DFT results

B3LYP gives tetragonal carbon diselenide [P4₂/mnm, #136] a calculated smallest direct gap of 3.713 eV.
PBE0 gives orthorhombic Ga₄Al₃N₂As₅ [Imm2, #44] a calculated smallest direct gap of 1.222 eV.
LDA gives cubic strontium metasilicate [Pm-3m, #221] (-1.5% (001) biaxial strain) a calculated smallest direct gap of 4.120 eV.
HSE06 predicts that tetragonal NaHg₂AlS₄ [I-42m, #121] has a calculated smallest direct gap of 2.080 eV.
GW (G₀W₀@r²SCAN) gives monoclinic TiSn₄S₈Se₂ [C2/m, #12] a calculated smallest direct gap of 1.804 eV.
HSE06 predicts that Al2Se3 [C2/c] has a calculated smallest direct gap of 1.307 eV. Experimentally, Al2Se3 (defect wurtzite, P63mc) has a band gap of 3.1 eV (300 K).
HSE06 predicts that LiSr2AuO4 [P4/mmm] (+2% biaxial strain in the (001) plane) has a calculated smallest direct gap of 2.951 eV, a hole mass (harmonic mean over directions) of 1.377 m_e, an energy relative to the unstrained cell of 8.958 meV/atom and a mean in-plane stress, positive in tension of 5.226 GPa.
BEEF-vdW predicts that orthorhombic ordered Ba₀.₅Ca₀.₅Mg₂P₂ [Cmmm, #65] has a calculated smallest direct gap of 1.190 eV.
HSE06 gives monoclinic Cu₂ZnSnSe₂Te₂ [C2, #5] a calculated smallest direct gap of 0.579 eV.
r²SCAN+D3(BJ) gives Ga3AlTeSe3 [P3m1] (+1% biaxial strain in the (0001) plane) a calculated smallest direct gap of 0.701 eV.
HSE06 predicts that K2Li2HfS4 [C2/m] (+2.25% shear strain between [010] and [001]) has a calculated smallest direct gap of 2.459 eV, an energy relative to the unstrained cell of 0.482 meV/atom and a shear stress of 0.319 GPa.
LDA gives trigonal B₆PBi₃Sb₂ [P3m1, #156] (remark: doubtful: the gap is so narrow that the bands may be crossed or inverted) a calculated smallest direct gap of 0.026 eV.